Calculated properties

tetragonal Cu6SeS2 in P4_12_12 by r2SCAN meta-GGA → ρ_calc 6.38 g/cm^3, energy above the lowest-energy combination of other phases 41 meV atom⁻¹, atomisation energy per atom 3.69 eV per atom
triclinic Cu13O7 (copper oxide) in P-1 by r2SCAN+U+rVV10 → bulk modulus K 100 GPa
monoclinic FeReO5 (iron rhenium oxide) in C2/c, (100) face by r2SCAN+U+rVV10 → surface energy 0.23 J/m2
orthorhombic Zr4W3Re5 intermetallic in Amm2 by r2SCAN meta-GGA → volume per atom 17.8 Å3/atom
orthorhombic MoTe2O7 in Pmn2_1 by r2SCAN, of the electrons alone, at long wavelengths → refractive index (RI) 2.116, double refraction 0.108
tetragonal AgBiCu23As7S32 in P-42m by r2SCANh → E_f -0.30 eV per atom
monoclinic ZnIn3V4O16 (zinc indium vanadium oxide) in P2/m by r2SCAN+U → volume per atom 13.2 Å3/atom
trigonal Ag4TiSnS6 (silver titanium tin sulfide) in P3 by r2SCAN meta-GGA → ρ_calc 5.27 g/cm^3, energy above the lowest-energy combination of other phases 29 meV atom⁻¹, atomisation energy per atom 3.64 eV per atom
rhombohedral Ca3MgGa6O12(O2) in R3m by HSE06 hybrid DFT → E_f -2.22 eV per atom
trigonal AlVO4 (aluminum vanadium oxide) in P3_121 by r2SCANh → E_f -2.84 eV per atom
Hf4In2C3 in P-3m1 by r2SCAN+rVV10 → net magnetization 0.00 μB per atom
periclase (MgO) by an optimally tuned hybrid (PBE-based) → excess of the minimum direct energy gap over E_g as predicted by the optimally tuned hybrid 0.00 eV, tuned SR EXX fraction 34.5 %, quadratic spread of the Wannier function used to tune the functional 0.88 Å²